Computed values

Q: What does DFT-LDA give for InAl5As6 in P3m1, no. 156 (shear strain of +3.6% between the [1-100] and [11-20] directions)?
A: The calculated smallest direct gap is 0.728 eV.

Q: What does HSE06@PBE give for MgCd4Zn3O8 in Pm, no. 6 (-2.4% uniaxial strain parallel to [001])?
A: The calculated smallest direct gap is 1.820 eV.

Q: What does r²SCAN give for barium telluride in Fm-3m, no. 225 (constrained to the BaSe lattice)?
A: The calculated smallest direct gap is 1.883 eV.

Task: estimate the WC result for NaLiAl2O4 in Pc, no. 7 ((100) biaxial strain, ε_∥ = +2%, ε_⊥ = 0).
Answer: calculated smallest direct gap 4.012 eV

Task: estimate the HSE06@PBE result for YGaN2 in R-3m, no. 166 (constrained to the YInN2 lattice).
Answer: calculated smallest direct gap 1.702 eV

Q: What does HSE06@PBE give for InGaAl2AsP2Sb in Pm, no. 6 (shear strain of +2.25% between the [001] and [010] directions)?
A: The calculated smallest direct gap is 0.932 eV.

Q: What does GGA-PBEsol give for a freestanding sheet of HfW2S3Se3 (isotropic in-plane strain of +1%)?
A: The calculated smallest direct gap is 0.523 eV.

Task: estimate the PBEsol+U result for tetragonal BTO in P4mm, no. 99 (remark: doubtful).
Answer: calculated smallest direct gap 2.192 eV
Measurements on BaTiO3 (P4mm) find a smallest direct gap of 3.13 eV (tetragonal, single crystal, 298 K, from k^2 extrapolation, optical absorption edge).